Computed values

ScGaAl2O6 [P-3m1], (10-10) surface, 5.4 Å film | DFT-HSE06 | ionisation energy: 7.44 eV
AlCCrZr [#187] | DFT-HSE06 | DOS within ~0.4 eV of EF: 0.274 states/eV per atom | electron spin polarization in an energy window around EF: 2.72 % | maximum site-projected spin moment: 2.337 μB